First-principles data

According to LAK ΔSCF on r2SCAN geometries, the metal atom (of those within 4 Å) whose 1s level changes most at interstitial H (charge +1) in amorphous 1:1:4 indium-gallium-zinc oxide (remark: not checked against measurements; a learned potential made the glass; without the cell's charged background, about 0.2 eV higher per unit of positive charge; some sites include a lasting rearrangement of the glass) has a Ga 2p XPS binding-energy shift from the element's average in the defect-free film (mean over 4 Ga-occupied sites) of 0.37 eV, a minimum Ga 2p core-level shift (CLS) across 4 Ga sites, referenced to the mean Ga binding energy in the defect-free film of 0.10 eV, a Ga 2p BE shift vs. the defect-free film's Ga mean (highest of 4 sites occupied by Ga) of 0.61 eV, a Zn 2p XPS binding-energy shift from the element's average in the defect-free film (mean over 14 Zn-occupied sites) of 0.18 eV, a minimum Zn 2p core-level shift (CLS) across 14 Zn sites, referenced to the mean Zn binding energy in the defect-free film of -0.57 eV and a Zn 2p BE shift vs. the defect-free film's Zn mean (highest of 14 sites occupied by Zn) of 0.83 eV.